Crystal	Case	Method	Remark	Core-level Ta 4f7/2 binding energy (from the Fermi level, calibrated to one measured line) [eV]	Core-level Ta 4f7/2 binding-energy shift (relative to the substrate's own line) [eV]
bare Ta(110)	surface Ta atom (bonded to H and 10 Ta, and to C and Ga of the adsorbate; 0.1 Å above the adsorbate-free surface's top heavy atom) beside reacted GaEt3 (split into C2H5Ga (on Ta), C2H5 (on Ta), C2H4 (on Ta) and H (on Ta)), coverage 0.81 per nm²	PBEsol ΔSCF on r²SCAN+rVV10 geometries	its lab check passed, but had no case like this; other products may be lower	22.06	0.49